Simulation summary

DFT-r2SCAN predicts that 2H-tungsten disulfide has a magnetic moment of 0.0 μB per atom.

DFT-r2SCAN predicts that AlAs$_2$NaZn (space group P3m1) has a magnetic moment of 0.0 μB per atom.

r2SCAN+rVV10 predicts that IIrTe$_2$ (space group Iba2) has a magnetic moment of 0.0 μB per atom.

r2SCAN+rVV10 gives Ge$_3$S$_2$Se$_3$Zr (space group P3m1) a magnetic moment of 0.0 μB per atom.

r2SCAN+rVV10 gives ordered Ba$_{0.5}$Ca$_{0.5}$S (space group R$\bar{3}$m) a magnetic moment of 0.0 μB per atom.

DFT-PBE gives AlBa$_2$LiSn$_2$ (space group P$\bar{4}$m2) a magnetic moment of 0.0 μB per atom.

r2SCAN+rVV10 predicts that ordered RbNiBr$_{1.5}$Cl$_{1.5}$ (space group P6$_3$/mmc) has a magnetic moment of 0.0 μB per atom.

r2SCAN+U gives MnO$_4$PTl (space group Pna2$_1$) a magnetic moment of 0.0 μB per atom.

DFT-PBE gives AlB$_2$CrO$_6$ (space group R$\bar{3}$) a magnetic moment of 0.3 μB per atom.

DFT-r2SCAN predicts that F$_6$PdSr (space group R$\bar{3}$m) has a magnetic moment of 0.0 μB per atom.

DFT-PBE predicts that Lu$_4$Ni (space group P2$_1$/c) has a magnetic moment of 0.0 μB per atom.

DFT-r2SCAN gives FeNi2Si2 (space group P-3m1) a magnetic moment of 0.0 μB per atom.

DFT-r2SCAN predicts that La$_2$Ni$_2$O$_5$ (space group P4/mmm) has a magnetic moment of 0.0 μB per atom.

DFT-PBE gives Cl$_4$Li$_2$Sr (space group Ama2) a magnetic moment of 0.0 μB per atom.

DFT-PBE predicts that CuCr$_2$O$_7$ (copper dichromate) (space group C2/c) has a magnetic moment of 0.0 μB per atom.

r2SCANh gives HfLu$_2$O$_6$Zn (space group P2$_1$) a magnetic moment of 0.0 μB per atom.